DFT results

Crystal & Case & Theory & Remark & Result \\
\hline
reaction Ru(PhEt)(chd)* → Ru(cyclo[C(CHCH3)CHCHCHCHCH])(chd)* + H* on Ru(10-11) & PhEt: ethylbenzene, chd: 1,3-cyclohexadiene & RPBE//rev-vdW-DF2 & this method puts whole depositions too far uphill & surface reaction energy ΔE, each adsorbate in its own cell -2.03 eV \\
clean (110) surface of molybdenum & reaction MoO2Cl2 → MoOCl2* + O* at a full inhibitor layer of trichloro(propyl)silane (bound by Si(nPr)Cl3 → SiC3H7* + 3 Cl*; 2.0 per nm²), 1.54 nm² of surface per supercell & rev-vdW-DF2//r2SCAN+rVV10 & not checked against measurements; the inhibitors move aside, over an unknown barrier & ΔE, separated reactants → adsorbed products -1.33 eV \\